Computed values

O_C in HfNbCN (R3m) (sublattice concentration 1/7) was studied in PBEsol, where its N(E) within ~0.4 eV of EF equals 0.345 states/eV per atom.
Zr substituting for Nb in AlB2-type NbB2 (P6/mmm) (1 in 8) was studied in PBEsol, where its N(E) within ~0.4 eV of EF equals 0.316 states/eV per atom.
TaNbC (Cm) was studied in PW91, where its N(E) within ~0.4 eV of EF equals 0.437 states/eV per atom.
Within LDA, Sr_Y in C14 Mg2Y (dopant: Sr, 25%) is found to have a N(E) within ~0.4 eV of EF of 1.008 states/eV per atom.
As_S^× in Hf3As2S3 (P-62m) (24 atoms per supercell) was studied in PBEsol, where its N(E) within ~0.4 eV of EF equals 0.240 states/eV per atom.
Sn2CSi (P3m1) was studied in PBE, where its N(E) within ~0.4 eV of EF equals 0.180 states/eV per atom.
Within PBE, MnFeNi2 (P4/mmm) (remark: doubtful) is found to have a N(E) within ~0.4 eV of EF of 1.213 states/eV per atom and a spin polarisation near the Fermi level of 5.13 %.
Mo2Ta2S7Se (P3m1) was studied in rev-vdW-DF2 (remark: doubtful), where its N(E) within ~0.4 eV of EF equals 0.336 states/eV per atom.
Within optB88-vdW, Si_P (site 7 of 8) in TaNbP2 (Cm) (dopant: Si, 12.5%) (remark: doubtful) is found to have a N(E) within ~0.4 eV of EF of 0.351 states/eV per atom.
Within PBE, S substituting for N (site 2 of 2) in δ-MoN (P63mc) (1 in 16) (remark: doubtful: the average over energy may be far from the value at the Fermi level itself, and can even change the other way) is found to have a N(E) within ~0.4 eV of EF of 0.426 states/eV per atom.
Hf4AuZn (C2/m) was studied in optB88-vdW, where its N(E) within ~0.4 eV of EF equals 0.587 states/eV per atom.
Within LDA, Bi_Nb in Nb2CN (P-3m1) (biaxial ε∥ = +2% on (0001), doping level 1/18) is found to have a N(E) within ~0.4 eV of EF of 0.378 states/eV per atom.
Ni3Sn2S2 (R-3m) was studied in AM05 (remark: doubtful), where its N(E) within ~0.4 eV of EF equals 0.476 states/eV per atom.
W_Ta (site 1 of 2) in Ta2NbP3 (C2) (sublattice concentration 1/10) was studied in PBEsol, where its N(E) within ~0.4 eV of EF equals 0.196 states/eV per atom.
Ni3Pt5GeSi7 (Pm) was studied in PBE, where its N(E) within ~0.4 eV of EF equals 0.300 states/eV per atom and its ΔE_mix vs. Pm Ni8GeSi7 and Pm Pt8GeSi7 equals -2.056 meV/atom.
Within GFN1-xTB (tight binding), CSi5 (P-6m2) is found to have a N(E) within ~0.4 eV of EF of 0.139 states/eV per atom.
Within PBEsol, N_C in Ti4GaAlC2 (P-6m2) (sublattice concentration 1/8) is found to have a N(E) within ~0.4 eV of EF of 0.378 states/eV per atom.
Within PBEsol, V6CoNi (Pm-3) is found to have a N(E) within ~0.4 eV of EF of 1.085 states/eV per atom.
Within PBE, O_C (site 3 of 3) in Hf8C5 (R-3m) (sublattice concentration 1/10) is found to have a N(E) within ~0.4 eV of EF of 0.365 states/eV per atom.
Se_Te^× in PtSeTe (P3m1) (27 atoms per supercell) was studied in PBE (remark: doubtful), where its N(E) within ~0.4 eV of EF equals 0.312 states/eV per atom.
Within LDA, HfTi3Si8 (C222) is found to have a N(E) within ~0.4 eV of EF of 0.334 states/eV per atom.
Ga substituting for Cd in LiCd (P-6m2) (1 in 18) was studied in RPBE, where its N(E) within ~0.4 eV of EF equals 0.383 states/eV per atom.
V_Nb^× (6-fold site) in Nb3Ga2 (P4/mbm) (30 atoms per supercell) was studied in LDA, where its N(E) within ~0.4 eV of EF equals 0.553 states/eV per atom.
V_Te^× (next to 3 Ti) in TiMoSe2Te2 (P3m1) (24 atoms per supercell) was studied in r2SCAN+D3(BJ), where its N(E) within ~0.4 eV of EF equals 0.206 states/eV per atom.